DFT results

At the transition-state theory on rev-vdW-DF2//r²SCAN+rVV10 (no better than guessing on published processes) level, the initial uptake of trichloro(cyclopentadienyl)hafnium after the inhibitor bis(dimethylamino)dimethylsilane (100 Pa; a layer with a one-molecule gap in each cell wherever it stays) on bare W(110) vs. amorphous Si3N4, NH2 and NH densities 4.3 and 4.3 nm⁻² (precursor partial pressure 10 Pa) (remark: this method missed its lab check on sticking probabilities; first steps on ideal surfaces, not a film's selectivity; one patch of a glass that a learned potential made; the slab has a lower form; this approach missed its lab check on selectivity; uptake on W(110) may be too high) shows a log10 of the ratio of the uptake rate on W(110) to that on Si3N4 at 150 °C of 2.1, a log10 of the ratio of the uptake rate on W(110) to that on Si3N4 at 250 °C of 3.0 and a log10 of the ratio of the uptake rate on W(110) to that on Si3N4 at 350 °C of 3.7.